Computed values

At the rev-vdW-DF2 level, one Cu atom filling a single W vacancy 1.2 Å beneath the Si-terminated (112) facet of tetragonal-phase WSi<sub>2</sub> shows a Cu height above the topmost atoms of the clean surface of -1.39 angstrom, a shift of Cu from its lattice site of 0.18 angstrom, a minimum Cu–Si interatomic distance of 2.46 angstrom, an AIM atomic charge q_Cu of -0.11 e and a largest atomic displacement in the host lattice of 0.22 angstrom.
At the rev-vdW-DF2 level, Sc-terminated ScSi(010) with one Si atom 0.4 Å below the surface replaced by Cu (axes c < a < b) shows a Cu height above the topmost atoms of the clean surface of -0.46 angstrom, a shift of Cu from its lattice site of 0.07 angstrom, a minimum Cu–Si interatomic distance of 2.39 angstrom, a minimum Cu–Sc interatomic distance of 2.70 angstrom, an AIM atomic charge q_Cu of -1.32 e and a largest atomic displacement in the host lattice of 0.06 angstrom.
At the rev-vdW-DF2 level, a single Cu_Si defect 0.4 Å beneath the Si-terminated ZrSi<sub>2</sub>(021) surface (axes c < a < b, Cu relaxes off the site) shows a Cu height above the topmost atoms of the clean surface of -2.18 angstrom, a shift of Cu from its lattice site of 1.77 angstrom, a minimum Cu–Si interatomic distance of 2.25 angstrom, an AIM atomic charge q_Cu of -0.74 e and a largest atomic displacement in the host lattice of 0.27 angstrom.
According to rev-vdW-DF2, a single copper solute atom on a substitutional site 2.2 Å below the (110) surface of niobium has a Cu height above the topmost atoms of the clean surface of -2.33 angstrom, a shift of Cu from its lattice site of 0.08 angstrom, a minimum Cu–Nb interatomic distance of 2.77 angstrom, an AIM atomic charge q_Cu of -0.68 e and a largest atomic displacement in the host lattice of 0.11 angstrom.
At the rev-vdW-DF2 level, a single copper solute atom on a substitutional site 2.3 Å below the (111) surface of palladium shows a Cu height above the topmost atoms of the clean surface of -2.27 angstrom, a shift of Cu from its lattice site of 0.01 angstrom, a minimum Cu–Pd interatomic distance of 2.72 angstrom, an AIM atomic charge q_Cu of 0.30 e and a largest atomic displacement in the host lattice of 0.06 angstrom.
According to rev-vdW-DF2, one Cu atom filling a single Si vacancy 4.4 Å beneath the Co/Si-terminated (100) facet of CoSi has a Cu height above the topmost atoms of the clean surface of -4.39 angstrom, a shift of Cu from its lattice site of 0.03 angstrom, a minimum Cu–Co interatomic distance of 2.43 angstrom, a minimum Cu–Si interatomic distance of 2.63 angstrom, an AIM atomic charge q_Cu of -0.01 e and a largest atomic displacement in the host lattice of 0.14 angstrom.
According to rev-vdW-DF2, Cu in place of one Al atom 2.8 Å below the Al-terminated RuAl(100) surface has a Cu height above the topmost atoms of the clean surface of -2.80 angstrom, a shift of Cu from its lattice site of 0.02 angstrom, a minimum Cu–Ru interatomic distance of 2.58 angstrom, a minimum Cu–Al interatomic distance of 2.77 angstrom, an AIM atomic charge q_Cu of 0.04 e and a largest atomic displacement in the host lattice of 0.03 angstrom.
At the rev-vdW-DF2 level, one copper atom incorporated in MnP-type RhSi at the rhodium lattice site 0.5 Å below the (011) surface terminated by silicon (shortest axis b, longest axis c) shows a Cu height above the topmost atoms of the clean surface of -0.53 angstrom, a shift of Cu from its lattice site of 0.06 angstrom, a minimum Cu–Si interatomic distance of 2.36 angstrom, a minimum Cu–Rh interatomic distance of 2.75 angstrom, an AIM atomic charge q_Cu of -0.06 e and a largest atomic displacement in the host lattice of 0.14 angstrom.
According to rev-vdW-DF2, a single copper solute atom on a substitutional site 4.7 Å below the (111) surface of aluminum has a Cu height above the topmost atoms of the clean surface of -4.66 angstrom, a shift of Cu from its lattice site of 0.04 angstrom, a minimum Cu–Al interatomic distance of 2.73 angstrom, an AIM atomic charge q_Cu of -0.73 e and a largest atomic displacement in the host lattice of 0.09 angstrom.
According to rev-vdW-DF2, a single Cu_Si defect 0.4 Å beneath the Si-terminated NbSi<sub>2</sub>(10-12) surface has a Cu height above the topmost atoms of the clean surface of -0.33 angstrom, a shift of Cu from its lattice site of 0.14 angstrom, a minimum Cu–Si interatomic distance of 2.50 angstrom, a minimum Cu–Nb interatomic distance of 2.67 angstrom, an AIM atomic charge q_Cu of -0.29 e and a largest atomic displacement in the host lattice of 0.07 angstrom.
According to rev-vdW-DF2, Cu in place of one Ni atom 1.7 Å below the ferromagnetic Ni(100) surface has a Cu height above the topmost atoms of the clean surface of -1.68 angstrom, a shift of Cu from its lattice site of 0.01 angstrom, a minimum Cu–Ni interatomic distance of 2.46 angstrom, an AIM atomic charge q_Cu of 0.05 e, a change in the slab's magnetic moment of -0.9 μB and a largest atomic displacement in the host lattice of 0.04 angstrom.
According to rev-vdW-DF2, Cu_Al in CuAl<sub>2</sub>(001) (θ phase, Al termination, depth 4.7 Å) has a Cu height above the topmost atoms of the clean surface of -4.66 angstrom, a shift of Cu from its lattice site of 0.06 angstrom, a minimum Cu–Al interatomic distance of 2.59 angstrom, a distance from the Cu atom to its nearest Cu neighbor of 2.60 angstrom, an AIM atomic charge q_Cu of -0.40 e and a largest atomic displacement in the host lattice of 0.13 angstrom.
According to rev-vdW-DF2, a substitutional copper impurity on a host site 0.7 Å below the stepped (321) face of molybdenum has a Cu height above the topmost atoms of the clean surface of -0.77 angstrom, a shift of Cu from its lattice site of 0.02 angstrom, a minimum Cu–Mo interatomic distance of 2.62 angstrom, an AIM atomic charge q_Cu of -0.36 e and a largest atomic displacement in the host lattice of 0.08 angstrom.